Simulation summary

r²SCAN+D3(BJ) predicts that Te-site S (STe) in TaPt2Se5Te (Cm) (1 in every 6 substituted) (remark: doubtful: the cells may differ in a second way, such as a distortion that only some of them made, so their differences needn't come from the stated change) has a density of electronic states g(E) within roughly 0.4 eV on either side of the Fermi level of 0.199 states/eV per atom.